First-principles data

r²SCAN+rVV10 gives a surface In atom (bonded to 3 O, and to O of the adsorbate; 4.2 Å below the adsorbate-free surface's top heavy atom) beside adsorbed atomic O on InGaZnO4 (amorphous, bare surface) (coverage 0.86 per nm²) (remark: one small patch, and a learned potential made the glass; a bond of the surface opens) a shortest In–O bond of 2.01 Å, a distance from In to its farthest bonded O neighbor of 2.09 Å and an In(surface)-O(adsorbate) bond distance of 2.05 Å.